{"compound": "aqueous conversion of [La(SO4)2(H2O)7]⁻ (capped square antiprismatic, singlet, ligand bound by 2 sulfuryl O) to [La(SO4)2(H2O)6]⁻ (capped square antiprismatic, singlet, ligand bound by 3 sulfuryl O)", "system": "balanced by liquid water; ligand, in any protonation state: sulfate", "method": "r2SCAN-D4/SMD//B3LYP-D4 with no outer waters", "remark": "not checked against measurements", "standard Gibbs energy change at 25 °C [kJ/mol]": -4.0}
{"compound": "the aqueous conversion of [Hg(C3H3O4)(H2O)4]⁺ (distorted trigonal bipyramidal, singlet, ligand bound by 1 carboxyl O, protonated at carboxyl O) to [Hg(C3H3O4)(H2O)3]⁺ (tetrahedral, singlet, ligand bound by 1 carboxyl O, protonated at carboxyl O)", "system": "balanced by liquid water; ligand, in any protonation state: malonate", "method": "r2SCAN-D4/SMD//B3LYP-D4 with no outer waters", "remark": "not checked against measurements", "standard Gibbs energy change at 25 °C [kJ/mol]": 5.3}
{"compound": "aqueous conversion of [Y(C6H4O2)(OH)(H2O)5] (dodecahedral, singlet, ligand bound by 2 phenolic O) to [Y(C6H4O2)(OH)(H2O)4] (pentagonal bipyramidal, singlet, ligand bound by 2 phenolic O)", "system": "balanced by liquid water; ligand, in any protonation state: catecholate", "method": "ωB97M-V/SMD//B3LYP-D4 with no outer waters", "remark": "not checked against measurements", "standard Gibbs energy change at 25 °C [kJ/mol]": -15.6}
{"compound": "the aqueous conversion of [Ge(C6H4NO2)(OH)3(H2O)] (octahedral, singlet, ligand bound by 1 carboxyl O and 1 ring N) to [Ge(C6H4NO2)(OH)3] (trigonal bipyramidal, singlet, ligand bound by 1 carboxyl O and 1 ring N)", "system": "balanced by liquid water; ligand, in any protonation state: picolinate", "method": "ωB97M-V/SMD//B3LYP-D4 with 12 explicit outer waters and a learned potential's vibrations", "remark": "not checked against measurements; unsure by about 10 kJ/mol", "standard Gibbs energy change at 25 °C [kJ/mol]": 13.0}
{"compound": "aqueous conversion of [VF2(OH)2(H2O)2]⁻ (distorted octahedral, triplet) to [VF2(OH)2]⁻ (tetrahedral, triplet)", "system": "water in the balanced reaction taken as liquid", "method": "PBE0-D3(BJ)/SMD//B3LYP-D4 with no outer waters", "remark": "not checked against measurements", "standard Gibbs energy change at 25 °C [kJ/mol]": -5.1}
{"compound": "aqueous conversion of [Ga(C4H13N3)(H2O)3]³⁺ (octahedral, singlet, ligand bound by 3 amine N) to [Ga(C4H14N3)(OH)(H2O)3]³⁺ (octahedral, singlet, ligand bound by 2 amine N, protonated at amine N)", "system": "balanced by liquid water; ligand, in any protonation state: diethylenetriamine", "method": "ωB97M-V/SMD//B3LYP-D4 with 12 explicit outer waters and a learned potential's vibrations", "remark": "not checked against measurements; unsure by about 10 kJ/mol", "standard Gibbs energy change at 25 °C [kJ/mol]": 19.0}
{"compound": "aqueous conversion of [Ru(HO2)3(H2O)3]⁺ (distorted octahedral, singlet, ligand bound by 3 O, protonated at O ×3) to [Ru(HO2)3(H2O)2]⁺ (trigonal bipyramidal, singlet, ligand bound by 3 O, protonated at O ×3)", "system": "balanced by liquid water; ligand, in any protonation state: peroxide", "method": "r2SCAN-D4/SMD//B3LYP-D4 with no outer waters", "remark": "not checked against measurements; a structure keeps a stray imaginary mode", "standard Gibbs energy change at 25 °C [kJ/mol]": 4.4}
{"compound": "the aqueous conversion of [Zn(C2H2N3)(C2H3N3)(H2O)4]⁺ (octahedral, singlet, ligand bound by 2 ring N, protonated at ring N) to [Zn(C2H2N3)(C2H3N3)(H2O)3]⁺ (trigonal bipyramidal, singlet, ligand bound by 2 ring N, protonated at ring N)", "system": "balanced by liquid water; ligand, in any protonation state: 1,2,4-triazole", "method": "ωB97M-V/SMD//B3LYP-D4 with 12 explicit outer waters and a learned potential's vibrations", "remark": "not checked against measurements; unsure by about 10 kJ/mol", "standard Gibbs energy change at 25 °C [kJ/mol]": 20.0}
{"compound": "the aqueous conversion of [Hf(C9H6NO)(OH)5]²⁻ (pentagonal bipyramidal, singlet, ligand bound by 1 phenolic O and 1 ring N) to [Hf(C9H6NO)(OH)5]²⁻ (octahedral, singlet, ligand bound by 1 phenolic O)", "system": "ligand, in any protonation state: 8-hydroxyquinolinate", "method": "ωB97M-V/SMD//B3LYP-D4 with 12 explicit outer waters and a learned potential's vibrations", "remark": "not checked against measurements; unsure by about 10 kJ/mol", "standard Gibbs energy change at 25 °C [kJ/mol]": 18.0}
{"compound": "aqueous conversion of [Sb(C2H4NO2)2(OH)(H2O)] (distorted pentagonal pyramidal, singlet, ligand bound by 2 amine N and 2 carboxyl O) to [Sb(C2H4NO2)2(OH)] (square pyramidal, singlet, ligand bound by 2 amine N and 2 carboxyl O)", "system": "balanced by liquid water; ligand, in any protonation state: glycinate", "method": "ωB97M-V/SMD//B3LYP-D4 with no outer waters", "remark": "not checked against measurements", "standard Gibbs energy change at 25 °C [kJ/mol]": -7.5}
{"compound": "aqueous conversion of [Sn(C6H4O7)(H2O)]²⁻ (distorted seesaw, singlet, ligand bound by 1 alcohol O and 2 carboxyl O) to [Sn(C6H4O7)(H2O)]²⁻ (trigonal pyramidal, singlet, ligand bound by 1 alcohol O and 1 carboxyl O)", "system": "ligand, in any protonation state: citrate", "method": "ωB97M-V/SMD//B3LYP-D4 with no outer waters", "remark": "not checked against measurements", "standard Gibbs energy change at 25 °C [kJ/mol]": 33.6}
{"compound": "the aqueous conversion of [Ta(C5H8NO4)(OH)4(H2O)] (octahedral, singlet, ligand bound by 1 carboxyl O, protonated at amine N) to [Ta(C5H7NO4)(OH)3] (octahedral, singlet, ligand bound by 1 amine N and 2 carboxyl O)", "system": "balanced by liquid water; ligand, in any protonation state: L-glutamate", "method": "ωB97M-V/SMD//B3LYP-D4 with 12 explicit outer waters and a learned potential's vibrations", "remark": "not checked against measurements; unsure by about 10 kJ/mol", "standard Gibbs energy change at 25 °C [kJ/mol]": 19.0}
{"compound": "the aqueous conversion of [Ca(C5H7O2)(OH)(H2O)3] (distorted octahedral, singlet, ligand bound by 2 carbonyl O) to [Ca(C5H7O2)(OH)(H2O)4] (capped trigonal prismatic, singlet, ligand bound by 2 carbonyl O)", "system": "balanced by liquid water; ligand, in any protonation state: acetylacetonate", "method": "PBE0-D3(BJ)/SMD//B3LYP-D4 with no outer waters", "remark": "not checked against measurements", "standard Gibbs energy change at 25 °C [kJ/mol]": 3.5}
{"compound": "aqueous conversion of [Mn(C2H3O2)2(H2O)3] (distorted octahedral, sextet, ligand bound by 3 carboxyl O) to [Mn(C2H3O2)2(H2O)4] (octahedral, sextet, ligand bound by 2 carboxyl O)", "system": "balanced by liquid water; ligand, in any protonation state: acetate", "method": "r2SCAN-D4/SMD//B3LYP-D4 with no outer waters", "remark": "not checked against measurements", "standard Gibbs energy change at 25 °C [kJ/mol]": 1.8}
{"compound": "aqueous conversion of [Pt(C10H12N2O8)]²⁻ (square planar, singlet, ligand bound by 2 amine N and 2 carboxyl O) to [Pt(C10H12N2O8)(H2O)]²⁻ (square planar, singlet, ligand bound by 2 amine N and 1 carboxyl O)", "system": "balanced by liquid water; ligand, in any protonation state: ethylenediaminetetraacetate", "method": "PBE0-D3(BJ)/SMD//B3LYP-D4 with no outer waters", "remark": "not checked against measurements", "standard Gibbs energy change at 25 °C [kJ/mol]": 23.2}
{"compound": "the aqueous conversion of [Y(C6H5O2)(H2O)6]²⁺ (dodecahedral, singlet, ligand bound by 1 phenolic O and 1 phenolic OH, protonated at coordinated phenolic O) to [Y(C6H5O2)(H2O)5]²⁺ (capped trigonal prismatic, singlet, ligand bound by 1 phenolic O and 1 phenolic OH, protonated at coordinated phenolic O)", "system": "balanced by liquid water; ligand, in any protonation state: catecholate", "method": "ωB97M-V/SMD//B3LYP-D4 with no outer waters", "remark": "not checked against measurements", "standard Gibbs energy change at 25 °C [kJ/mol]": 6.6}
{"compound": "aqueous conversion of [WO2(C6H4NO2)(OH)2]⁻ (distorted octahedral, singlet, ligand bound by 1 carboxyl O and 1 ring N) to [WO3(C6H4NO2)(H2O)]⁻ (octahedral, singlet, ligand bound by 1 carboxyl O and 1 ring N)", "system": "balanced by liquid water; ligand, in any protonation state: picolinate", "method": "PBE0-D3(BJ)/SMD//B3LYP-D4 with no outer waters", "remark": "not checked against measurements", "standard Gibbs energy change at 25 °C [kJ/mol]": 11.7}
{"compound": "aqueous conversion of [ScBr(H2O)5]²⁺ (octahedral, singlet) to [ScBr(H2O)6]²⁺ (pentagonal bipyramidal, singlet)", "system": "water in the balanced reaction taken as liquid", "method": "ωB97M-V/SMD//B3LYP-D4 with no outer waters", "remark": "not checked against measurements", "standard Gibbs energy change at 25 °C [kJ/mol]": 8.8}
{"compound": "aqueous conversion of [Zn(C2H4NO2)3]⁻ (distorted octahedral, singlet, ligand bound by 3 amine N and 3 carboxyl O) to [Zn(C2H4NO2)3(H2O)]⁻ (octahedral, singlet, ligand bound by 3 amine N and 2 carboxyl O)", "system": "balanced by liquid water; ligand, in any protonation state: glycinate", "method": "PBE0-D3(BJ)/SMD//B3LYP-D4 with no outer waters", "remark": "not checked against measurements", "standard Gibbs energy change at 25 °C [kJ/mol]": 30.5}
{"compound": "aqueous conversion of [ZnI2(H2O)2] (tetrahedral, singlet) to [ZnI2(H2O)4] (octahedral, singlet)", "system": "water in the balanced reaction taken as liquid", "method": "ωB97M-V/SMD//B3LYP-D4 with 12 explicit outer waters and a learned potential's vibrations", "remark": "not checked against measurements; unsure by about 10 kJ/mol", "standard Gibbs energy change at 25 °C [kJ/mol]": 1.0}
{"compound": "aqueous conversion of [Y(NO3)(OH)(H2O)5]⁺ (dodecahedral, singlet, ligand bound by 2 O) to [Y(NO3)(OH)(H2O)7]⁺ (capped square antiprismatic, singlet, ligand bound by 1 O)", "system": "balanced by liquid water; ligand, in any protonation state: nitrate", "method": "ωB97M-V/SMD//B3LYP-D4 with 12 explicit outer waters and a learned potential's vibrations", "remark": "not checked against measurements; unsure by about 10 kJ/mol", "standard Gibbs energy change at 25 °C [kJ/mol]": 33.0}